Formula  Space group  System  Functional  Remark  Result
WNb2  P-3m1  -0.5% biaxial strain in the (0001) plane  DFT-PBEsol  doubtful  average Fermi velocity 5.051 10⁵ m/s
Y6ScInN8  C2/m  +0.75% uniaxial strain along [001]  DFT-PBE  -  me* 0.27 m₀
AsCdPd₅  P4/mmm  uniaxial [001] strain of -0.75%  DFT-PBE  -  average Poisson strain 0.270 %
Cd₃HgS₄  P3m1  uniaxial [112̄0] strain of -1%  DFT-r2SCAN  -  harmonic average of the effective mass of holes over crystal directions 0.313 m₀; E_strained − E_unstrained 0.441 meV per atom; uniaxial stress (+ tensile, − compressive) -0.467 GPa
Co₂O₇SnW  Cm  -  mBJ  -  total magnetic moment per atom 0.5 μB per atom
epsilon-TiH2  I4/mmm  -1.6% biaxial strain in the (001) plane  rSCAN  -  DOS near EF (about ±0.2 eV) 0.472 states/eV per atom; average Fermi velocity 2.135 10⁵ m/s
Mg4S3Te  Pm  -  DFT-PBEsol  doubtful  harmonic average of the effective mass of holes over crystal directions 0.663 m₀
RhRu  Cmmm  -  revPBE  -  DOS near EF (about ±0.2 eV) 1.685 states/eV per atom; average Fermi velocity 4.022 10⁵ m/s
O₆Pb₂RuTi  I4/m  -  DFT-r2SCAN  -  DOS near EF (about ±0.2 eV) 0.242 states/eV per atom; spin polarization around the Fermi energy -100 %; largest local magnetic moment (spin contribution) 1.110 Bohr magnetons
N₂TaW  Pmm2  biaxial ε∥ = +3%, (010) plane  DFT-r2SCAN  -  lowest zone-centre optic mode frequency (negative when imaginary) 105.4 cm^-1
RuTaZn₂  Fm3̄m  -  MACE-MPA-0 (machine-learned potential)  -  atomic volume 15 Å3/atom
Hf₂O₈SnZr  C2/m  -  DFT-PBEsol  -  atomic volume 11 Å3/atom